Computed values

According to r2SCAN+rVV10//rev-vdW-DF2, the reaction Hf(NH)F2* → HfNF2* + H* on Hf/N-terminated HfN(100) (remark: this method puts whole depositions too far uphill) has a reaction energy for separately adsorbed reactants and products of -0.08 eV.

According to ωB97M-V//ωB97X-D3(BJ), the gas-phase ligand exchange SiH(CH2CH3)(CH3)2 + Zn(C2H5)2 → SiH(CH2CH3)2(CH3) + Zn(C2H5)(CH3) has a κ$_{Eckart}$ (highest TS, 100 °C) of 1, a κ$_{Eckart}$ (highest TS, 200 °C) of 1, a κ$_{Eckart}$ (highest TS, 300 °C) of 1 and a κ$_{Eckart}$ (highest TS, 400 °C) of 1.

According to HSE06, $\mathrm{H_{i}}$-$\mathrm{P_{C}}$ in 4H-SiC (at the k site of the C sublattice, magnetization 0 μB (charge state +2) and 1 μB (charge state +1), metastable geometry in charge state +1) (remark: one charge is never the lowest (negative U); it has rearranged away from the named sites; the pair isn't bound at some charges; such energies were too low in their lab check) has a vertical optical transition energy for electron ionization at q = +1 of 0.89 eV and a vertical emission energy for radiative hole capture at charge state +1 of 2.25 eV.

At the binary-encounter-Bethe (BEB) theory on G0W0 levels//ωB97X-D3(BJ) level, gaseous SbH2(NMe2) (name: (dimethylamido)dihydridoantimony) (remark: not checked against measurements) shows an electron kinetic energy at the ionisation cross-section peak (E$_{peak}$) of 66 eV.

At the DD-r2SCAN level, a $\mathrm{S_{O}}$ center in alpha-quartz GeO$_2$ (P3$_1$21, no. 152) (spin magnetic moments of 1 and 0 μB in charge states +1 and 0, respectively) (remark: the same atoms are lower as another defect) shows an E(0/+) - E$_{VBM}$ of 2.74 eV and an E$_{CBM}$ - E(0/+) of 5.09 eV.

At the HISS level, Ga on Al's site next to a vacancy of O in alpha-Al2O3 (R-3c) (net spin 1 μB at charge +1 and 0 μB at charge 0) (remark: one charge is never the lowest (negative U); such values missed their lab check) shows an E$_{em}$ for electron capture at q = +1 (vertical, if radiative) of 3.56 eV, a vertical optical transition energy for electron ionization at q = 0 of 7.48 eV, a vertical emission energy for radiative hole capture at charge state 0 of 1.97 eV and a vertical absorption energy for exciting a valence band electron to the defect at charge +1 of 5.88 eV.

At the rev-vdW-DF2//r2SCAN+rVV10 level, CoCp(CO)2 adsorbed on fluorinated monoclinic ZrO2(-111), with 18.0 F per nm² (coverage 0.75 per nm², intact) (remark: not checked against measurements; the surface is metastable, as it has a lower form; a bond of the surface opens) shows an adsorption energy, negative when adsorption is favourable of -0.70 eV.

According to PBEsol on rescaled r2SCAN geometries, Ar trapped at a vacancy of C in WC (P-6m2) (remark: not checked against measurements; the small cell strains the interstitial, raising its energy) has a common logarithm of the vacancy content per matrix atom that puts half of the Ar in Ar–vacancy complexes at 100 °C of -101.4, a common logarithm of the vacancy content per matrix atom that puts half of the Ar in Ar–vacancy complexes at 400 °C of -56.1 and a common logarithm of the vacancy content per matrix atom that puts half of the Ar in Ar–vacancy complexes at 800 °C of -35.1.

At the r2SCAN+rVV10 level, the reaction Zr(SCH3)* + 3 F* → Zr vacancy + ZrF3(SCH3)(g) at a top Zr atom (originally bonded to 6 F; already out on the surface, 6.4 Å from its lattice site) on fluorinated m-ZrO$_2$($\bar{1}$11) with 18.0 F/nm² (restructured surface, 1.33 nm² supercell) (remark: not checked against measurements; the surface has many rebuilt forms, and lower ones may exist; the surface is metastable, as it has a lower form) shows a desorption energy of the etching product of 2.72 eV.

According to r2SCAN+rVV10, an isolated Cr atom on suspended defect-free single-layer 2H-WSe$_2$, strained 4% biaxially in tension (adatom at its binding site) has a Bader effective charge of Cr, positive for electron loss of 0.84 e, a nearest-neighbor Cr–Se distance of 2.51 angstrom and a nearest-neighbor Cr–W distance of 2.97 angstrom.

According to r2SCAN+rVV10, ZnEt2 adsorbed on GaAs(100)-(2×2), ending in As-S pairs (coverage 0.78 per nm², reacted: split into ZnC2H5 (on As and S) and C2H5 (on As), 1 Zn-C bond opened) (remark: not checked against measurements; other products may be lower) has a reactive adsorption energy from the gas (negative if exothermic) of -2.39 eV.

At the PBEsol ΔSCF on r2SCAN+rVV10 geometries level, a Cl atom (bonded to Nb, and to 2 Rh of the surface; one of 2 alike) of intact adsorbed NbCl5 on pristine Rh(111) (adsorption density 1.01 nm⁻²) (remark: not checked against measurements; at best metastable, as a reacted form is lower) shows a ΔE$_B$(Cl 2p3/2) + Φ(adsorbate-free surface), relative to the average over 5 Cl bonded to Nb in gaseous NbCl$_5$ of -1.84 eV.

At the HSE06 on r2SCAN geometries level, an O atom (bonded to 3 Ga; 2.85 Å from the defect) at interstitial H (charge -1; as a hydroxyl; nearest metals Ga at 2.4 Å, Ga at 2.6 Å, Ga at 2.8 Å, Ga at 2.8 Å and Ga at 2.9 Å) in Ga$_2$O$_3$ in the amorphous phase (remark: such values missed their lab check; a learned potential made the glass; metals trap two of the electrons) shows a ¹⁷O quadrupole coupling constant (C_Q) of 5.66 MHz.

At the RPBE-D3//r2SCAN+rVV10 level, SiMeCl3 adsorbed on Si(111), with one H on each top Si atom (coverage 0.87 per nm², intact) (remark: not checked against measurements) shows an adsorption energy, negative when adsorption is favourable of -0.30 eV.

According to PBEsol on r2SCAN geometries, Mo on Ru's site in amorphous Ru50Ta50 (mean over sites) (remark: not checked against measurements; a learned potential made the glass; only 1 site gave a value; sites were chosen for an easy hop of the host's atom) has a solute–vacancy binding energy for an adjacent Ru vacancy (positive = attraction) of -0.10 eV.

At the harmonic transition-state theory on RPBE//rev-vdW-DF2 level, the Al(N(CH$_3$)$_2$)3Cl* → Al(N(CH$_3$)$_2$)2Cl* + N(CH$_3$)$_2$* step on Al-terminated ZrAl$_3$(110) in the D0₂₃ (tI16) structure shows a log10(k$_1$/s⁻¹), forward step, T = 200 °C of 9.7, a log10(k$_1$/s⁻¹), forward step, T = 300 °C of 10.2, a log10(k$_1$/s⁻¹), forward step, T = 400 °C of 10.6 and a log₁₀(k_−1/s⁻¹), reverse step, per site with θ = 1 for each reacting adsorbate, T = 300 °C of -3.1.